Calculated properties

ZnSr2O2I2 (space group #12) by r2SCAN+D3(BJ)-ATM → mean electron effective mass 0.35 electron masses
Zn4Mg2Se5Te (space group #143) by DFT-HSE06 → mean electron effective mass 0.15 electron masses
Mg4ZnCdAs4 (space group Cm) by DFT-PBEsol → mean electron effective mass 0.24 electron masses
PtLi2Rb2O4 (space group #12) by DFT-PBEsol → mean electron effective mass 3.07 electron masses